Task: estimate the HSE03 result for HfTi3O8 [P2/c] (P2/c configuration, 25% heteroatomic pairs) (remark: doubtful: it includes the strain energy of another functional's geometry).
Answer: ΔE vs. C222 order -1.466 meV per atom